Calculated properties

[CCSD(T)//PBE0-D3(BJ)] gas-phase reaction NbBr → Nb + Br (remark: not checked against measurements; spin-orbit coupling is treated only roughly): enthalpy of bond dissociation at 298 K = 374.7 kJ/mol
[optB88-vdW//rev-vdW-DF2] SiH3Cl adsorbed on Si-terminated CoSi2(111) (remark: the same calculation in rev-vdW-DF2 missed its lab check on binding energies): harmonic Gibbs free energy of adsorption at 10 Pa and 200 °C = 0.72 eV, harmonic Gibbs free energy of adsorption at 10 Pa and 300 °C = 0.93 eV, harmonic Gibbs free energy of adsorption at 10 Pa and 400 °C = 1.14 eV
[r2SCAN+rVV10] amorphous silicon oxycarbide with 9% C and no H (modelled as Si42C10O64), one H2 molecule, at one cell's bottleneck, in a ring of 7 Si and 7 O atoms, centred 2.3 Å from the nearest atom of the undisturbed glass, closest contact H to O 2.21 Å, at the transition state (remark: the glass is a bond-switching model): atoms-in-molecules (AIM) net molecular charge = 0.00 e, internuclear distance of the molecule's bond = 0.741 Å, largest single-atom displacement of the glass network = 0.13 Å, distortion energy of the glass matrix = 0.06 eV
[r2SCAN+rVV10] 3-atom Ir cluster on TiN(111), with a full layer of O in the places of the next N, and H on one O in three, most stable configuration found, no reaction with the surface (remark: this method missed its lab check; rests on an intact structure that is metastable against reacting with the surface; an idealized termination): −E_form per atom of the adsorbed cluster, relative to isolated adatoms (positive = stable) = 2.38 eV, energy cost of splitting off one atom as an isolated adatom = 3.83 eV, formation energy per atom with respect to bulk metal = 3.82 eV, average binding energy per atom of the supported cluster, free-atom reference (positive = bound) = 3.75 eV
[DD-PBE0 on HSE06 geometries] 4H-SiC (space group P63mc), Mn on Si's site, 4H polytype, charge -1, spin 2, on the quasi-cubic site of Si, about Cs symmetry, nucleus: Si with 4 C at 1.83 to 1.90 Å, 3.09 Å from the atom with the most spin, mean of 2 alike, the lower in isotropic coupling's size of 2 such: atomic spin population (Voronoi partitioning) = 0.021 electrons
[r2SCAN+rVV10] Mn (single atom) / free-standing pristine 1L 1H-MoSe2, activated state for permeation through the membrane: energy required to deform the sheet = 2.63 eV
[r2SCAN] LaSi2 (lanthanum disilicide) (space group I4_1/amd, tetragonal), O_i (remark: not checked against measurements): formation energy above that of the most favorable O site, at the La-rich extreme where the formation energy of a native defect falls to zero = 0.10 eV, formation energy above that of the most favorable O site, at the Si-rich extreme where the formation energy of a native defect falls to zero = 0.00 eV, ΔE_f relative to the most stable O site (midpoint chemical potentials) = 0.00 eV
[RPBE//rev-vdW-DF2] the reaction cyclo[CCHCH(O)CHCHCH]* → cyclo[CCCH(O)CHCHCH]* + H* on Mo(110): activation barrier relative to the adsorbed reactant = 1.16 eV